Computed values

| Formula | Case | Functional | Remark | Log10 of the forward rate constant in s⁻¹ (200 °C) | Log10 of the forward rate constant in s⁻¹ (300 °C) | Log10 of the forward rate constant in s⁻¹ (400 °C) | Log10 of the backward rate constant in s⁻¹ (300 °C, per site at unit coverages) |
|---|---|---|---|---|---|---|---|
| elementary step BH<sub>3</sub>* → BH<sub>2</sub>* + H* on O-covered Ru(0001) with 11.8 preadsorbed O atoms per nm² | A = 1.02 nm² | harmonic transition-state theory on rev-vdW-DF2 | this method missed its lab check on clean surfaces' barriers | 12.2 | 12.4 | 12.6 | 11.4 |